{"compound": "Hf3TaSe4Te4", "space_group": "Cm, #8", "method": "r²SCAN+D3(BJ)", "average volume per atom [Å^3/atom]": 27.2}
{"compound": "Mg2SiGeO6", "space_group": "C2/m", "method": "rigid-ion Morse (force field)", "average volume per atom [Å^3/atom]": 9.1}
{"compound": "In8TeS2Se5", "space_group": "Pm, #6", "method": "r²SCAN+D3(BJ)", "average volume per atom [Å^3/atom]": 29.6}
{"compound": "Ir4Ni intermetallic", "space_group": "R-3m, #166", "method": "r²SCAN", "average volume per atom [Å^3/atom]": 13.6}